Within Stillinger-Weber (force field), Hg2Zn6S7Se (space group P3m1) (-1% biaxial strain in the (11-20) plane) is found to have a strain energy of 1.747 meV/atom and an average in-plane stress (σxx + σyy)/2 (tensile > 0) of -1.318 GPa.
Within GFN1-xTB (tight binding), tungsten disulphide (space group P63/mmc, no. 194) (+1% uniaxial strain along [11-20]) is found to have a strain energy of 1.005 meV/atom and a σ (uniaxial, tension positive) of 1.872 GPa.